Simulation summary

According to r2SCAN+U, TlCoInF6 (C2/m) has a nearest-neighbour Co–F distance of 1.97 Å, a nearest-neighbour In–F distance of 2.07 Å and a nearest-neighbour Tl–F distance of 2.51 Å. According to r2SCAN+rVV10, Ba2AuSe (Cmcm) has a minimum Au–Au interatomic distance of 3.05 Å and a nearest-neighbour Ba–Se distance of 3.23 Å. According to r2SCAN+rVV10, monoclinic KInSe₂ (No. 15) has a nearest-neighbour In–Se distance of 2.57 Å and a nearest-neighbour K–Se distance of 3.26 Å. According to r²SCAN, orthorhombic VPt (No. 51) has a minimum Pt–Pt interatomic distance of 2.70 Å, a nearest-neighbour V–Pt distance of 2.70 Å and a minimum V–V interatomic distance of 2.70 Å. According to r²SCAN, AcBO3 (Pnma) has a nearest-neighbour B–O distance of 1.37 Å and a nearest-neighbour Ac–O distance of 2.55 Å. At the r2SCAN+rVV10 level, CsAuBr4 (C2/c) shows a nearest-neighbour Au–Br distance of 2.44 Å and a nearest-neighbour Cs–Br distance of 3.63 Å. At the r2SCAN+rVV10 level, monoclinic TlBiGeS₃ (No. 11) shows a nearest-neighbour Ge–S distance of 2.37 Å, a nearest-neighbour Bi–S distance of 2.76 Å and a nearest-neighbour Tl–S distance of 3.02 Å. At the r²SCAN level, tetragonal Ca₂Rh₃PtGe₄ (No. 115) shows a nearest-neighbour Rh–Ge distance of 2.44 Å, a nearest-neighbour Pt–Ge distance of 2.51 Å and a nearest-neighbour Ca–Rh distance of 3.19 Å. At the r2SCAN+U level, monoclinic Cu₃Fe(PO₄)₄ (No. 6) shows a nearest-neighbour P–O distance of 1.50 Å, a nearest-neighbour Cu–O distance of 1.80 Å and a nearest-neighbour Fe–O distance of 1.92 Å. At the r2SCAN+U level, rhombohedral Na₆TiCl₈ (No. 166) shows a nearest-neighbour Ti–Cl distance of 2.59 Å and a nearest-neighbour Na–Cl distance of 2.79 Å. At the r²SCAN level, rhombohedral Sc₄Ir₃Zn (No. 166) shows a nearest-neighbour Sc–Ir distance of 2.77 Å and a nearest-neighbour Sc–Zn distance of 2.81 Å. At the r²SCAN level, tetragonal MgNi₄As₂ (No. 136) shows a nearest-neighbour Ni–As distance of 2.31 Å and a nearest-neighbour Mg–As distance of 2.76 Å. At the r²SCAN level, orthorhombic Y₈S₁₁ (No. 63) shows a nearest-neighbour Y–S distance of 2.69 Å. According to r²SCAN, K14ZnGe16 (Pmn21) has a minimum Ge–Ge interatomic distance of 2.48 Å, a nearest-neighbour Zn–Ge distance of 2.56 Å, a nearest-neighbour K–Ge distance of 3.30 Å and a nearest-neighbour K–Zn distance of 3.31 Å. At the r2SCAN+U level, Ac3Cu2CmO8 (P4mm) shows a nearest-neighbour Cu–O distance of 2.02 Å, a shortest Cm–O bond length of 2.34 Å and a nearest-neighbour Ac–O distance of 2.44 Å. According to r²SCAN, monoclinic Y₅ScAs₆ (No. 12) has a nearest-neighbour Sc–As distance of 2.82 Å and a nearest-neighbour Y–As distance of 2.88 Å. According to r²SCAN, cubic BaFeAl₃ (No. 221) has a nearest-neighbour Fe–Al distance of 2.36 Å and a nearest-neighbour Ba–Al distance of 3.34 Å. According to r²SCAN, rhombohedral Sc₃Ni₈In (No. 160) has a minimum Ni–Ni interatomic distance of 2.40 Å, a nearest-neighbour Sc–Ni distance of 2.79 Å and a nearest-neighbour Ni–In distance of 2.83 Å. At the r²SCAN level, tetragonal Sc₅Al₃ (No. 139) shows a nearest-neighbour Sc–Al distance of 2.92 Å and a minimum Sc–Sc interatomic distance of 3.10 Å. At the r²SCAN level, tetragonal HfNi₁₄Ga (No. 123) shows a minimum Ni–Ni interatomic distance of 2.43 Å, a nearest-neighbour Hf–Ni distance of 2.51 Å and a nearest-neighbour Ni–Ga distance of 2.51 Å. At the r²SCAN level, triclinic RbPbO₂ (No. 2) shows a nearest-neighbour Pb–O distance of 2.14 Å and a nearest-neighbour Rb–O distance of 2.81 Å. At the r²SCAN level, cubic CuCr₄S₈ (No. 216) shows a nearest-neighbour Cu–S distance of 2.24 Å and a nearest-neighbour Cr–S distance of 2.33 Å. According to r²SCAN, Ni6SnSb (Pmm2) has a minimum Ni–Ni interatomic distance of 2.53 Å, a nearest-neighbour Ni–Sb distance of 2.58 Å and a nearest-neighbour Ni–Sn distance of 2.59 Å. According to r2SCAN+rVV10, orthorhombic C₂H₈Br₂Si₂ (No. 61) has a nearest-neighbour C–H distance of 1.09 Å, a nearest-neighbour Si–H distance of 1.48 Å and a nearest-neighbour Si–Br distance of 2.26 Å.